Relaxed structures from a DFT study of a free-standing 0.61 nm thick (112) film of Pt2Si (I4/mmm); 3 atomic layers

They can include metastable forms, forms that only their symmetry keeps from distorting, and reference structures, such as a clean host or a free molecule. Many lattices were held, and may come from another functional.

A film (6 Pt and 3 Si atoms), relaxed in PBEsol:
9
Lattice="4.0832 0 0 0 5.5815 0 0 0 19.1" pbc="T T F"
Si 0.132 0 7.54
Pt 2.175 1.351 7.638
Pt 2.175 4.231 7.638
Pt 0.134 1.414 9.55
Si 2.176 2.791 9.55
Pt 0.134 4.168 9.55
Pt 2.177 1.351 11.462
Pt 2.177 4.231 11.462
Si 0.136 0 11.56

A film (6 Pt and 3 Si atoms), relaxed in r2SCAN:
9
Lattice="4.0832 0 0 0 5.5815 0 0 0 19.1" pbc="T T F"
Si 0.134 0 7.538
Pt 2.175 1.355 7.617
Pt 2.175 4.226 7.617
Pt 0.134 1.412 9.55
Si 2.176 2.791 9.55
Pt 0.134 4.169 9.55
Pt 2.176 1.355 11.483
Pt 2.176 4.226 11.483
Si 0.135 0 11.562
